Computed values

Formula; Space group; Case; Theory; Remark; Result; measured
CaRbCO₃F (112̄0) surface; P6̄m2; 7.7 Å film; GAM; doubtful: it includes the strain energy of another functional's geometry; surface energy 0.45 J/m2; -
tetragonal barium titanate; -; strontium substitutional on barium, 25% Sr; ωB97X; -; "theoretical largest energy gap near the Fermi level 8.335 eV; theoretical energy separation between the highest filled and lowest empty states 8.335 eV"; BaTiO3 (P4mm): band gap = 3.3 eV (n-type)
hexagonal tungsten disilicide; P6₂22; antimony substitutional on silicon, 1 in 18; PET-MAD-S 1.6 (machine-learned potential); -; energy of substitution 3.26 eV; -
NiPt₂Fe; P4mm; manganese substitutional on iron, 1 in 8; SevenNet-l3i5 (machine-learned potential); doubtful: it relaxed to a cell whose proportions differ from the given one's by over 8%; energy of substitution -0.36 eV; -